Calculated properties

BaCuAgO2 [C2/c]; r²SCAN+rVV10; mean electron mass: 0.66 electron masses
Cs2TeN2 [R-3m]; AM05; mean electron mass: 1.40 electron masses
Al4SbAs3 [P2_1]; r²SCAN+D4; mean electron mass: 0.08 electron masses
CaSn2Se3 [P-3m1]; r2SCAN meta-GGA; mean electron mass: 0.19 electron masses
Rb3WO3F3 [R3]; r²SCAN+D3(BJ); mean electron mass: 2.82 electron masses
CsSnTlCl6 [P312]; DFT (PBEsol); mean electron mass: 2.05 electron masses
CuAl3P2Se2 [P-4m2]; LAK; mean electron mass: 0.43 electron masses
AlGe2Sb [I-42d]; r2SCAN meta-GGA; mean electron mass: 0.15 electron masses
Tl6AsPO8 [P3]; DFT-LDA; mean electron mass: 0.41 electron masses
Ti3TeO5 [P31m]; SCAN+rVV10 (remark: doubtful); mean electron mass: 2.41 electron masses
Na4Mg2Zn2SbAs3 [Fmm2]; r2SCAN meta-GGA; mean electron mass: 0.08 electron masses
La2CrMoO8 [C2]; r2SCAN meta-GGA (remark: doubtful); mean electron mass: 2.37 electron masses
RbMgSbCl6 [P312]; r²SCAN+rVV10 (remark: doubtful); mean electron mass: 1.37 electron masses
Na3LiH4S4 [P1]; DFT-LDA; mean electron mass: 0.41 electron masses
B2Al2PAs3 [Cm]; r²SCAN+D3(BJ) (remark: doubtful); mean electron mass: 0.26 electron masses
GeSi7C8 [R3m]; GFN1-xTB (tight binding); mean electron mass: 0.61 electron masses
Fr2MnCl6 [Fm-3m]; MGGAC; mean electron mass: 1.54 electron masses
RbAgNa2SeS [Imm2]; HSE06 hybrid DFT; mean electron mass: 0.20 electron masses
Mg6SO3Se2 [P1]; DFT (PBEsol); mean electron mass: 0.22 electron masses
Sr2SbSnP [P2_1/m]; rev-vdW-DF2; mean electron mass: 0.18 electron masses
RaTiO3 [Pm-3m]; r²SCAN+D3(BJ)-ATM (remark: doubtful); mean electron mass: 0.68 electron masses
SrAsH [P2_1/m]; r2SCAN meta-GGA; mean electron mass: 0.42 electron masses
MgHg2Be3S6 [Cm]; r2SCAN meta-GGA; mean electron mass: 0.32 electron masses
TlHSe [I4mm]; TM (remark: doubtful); mean electron mass: 0.46 electron masses
Cd2Be4S3Se3 [P3m1]; HISS+SOC; mean electron mass: 0.33 electron masses
Al2AsSb [R3m]; DFT (PBEsol); mean electron mass: 0.10 electron masses
Sc2YAl3N6 [P3m1]; r2SCAN meta-GGA; mean electron mass: 0.41 electron masses
Rb2CaCdAs2 [P-4m2]; DFT (PBEsol); mean electron mass: 0.11 electron masses
HfZr2S3Se3 [P3m1]; r²SCAN+D3(BJ); mean electron mass: 0.62 electron masses
NaIH6 [R-3m]; PBEsol+SOC (remark: doubtful); mean electron mass: 0.30 electron masses
Li2HgCl3I [P1]; DFT (PBEsol); mean electron mass: 0.51 electron masses
SrGe2Br5Cl [Cm]; r2SCAN meta-GGA (remark: doubtful); mean electron mass: 0.71 electron masses